DFT results

- orthorhombic Pb3O4 (100) on top of cubic BaSnO3 (110): r²SCAN+rVV10 work of separation 1.38 J/m², shortest distance across 2.06 Å, interface dipole -0.148 eV
- cubic ZrO2 (110) on top of cubic C (110): r²SCAN+rVV10 shortest distance across 1.47 Å
- tetragonal Mo5Si3 (110) on top of cubic GeTe (110): r²SCAN+rVV10 shortest distance across 2.48 Å, interface dipole 0.120 eV
- InGaP2 (001) covered by V3Si: r²SCAN with HSE06 band edges (remark: this method failed a lab check: a barrier's change between two contacts on one III–V crystal; this method failed a lab check: a barrier's change between two nitrides or other such compounds on Si or Ge) electron barrier 0.721 eV, hole barrier 1.01 eV
- InxGa1−xAs (x = 0.8125)/In0.4375Al0.5625P0.625Sb0.375 interface grown on GaAs0.125Sb0.875(001): HSE06 + SOC hole barrier from the first layer into the second -0.0282 eV, calculated first layer's gap 0.321 eV
- α-Al (110) on top of hexagonal CaIn2P2 (10-10): r²SCAN+rVV10 with HSE06 band edges (remark: this method failed a lab check: a barrier's change between two metals on one substrate) electron barrier 1.35 eV, hole barrier -0.204 eV
- cubic YMg (111) on top of cubic SiC2N4 (111): r²SCAN+rVV10 shortest distance across 2.22 Å
- Fm-3m Cu(111) on P-3m1 La2O3(0001): r²SCAN+rVV10 (remark: this method failed a lab check: work of separation) work of separation 0.945 J/m²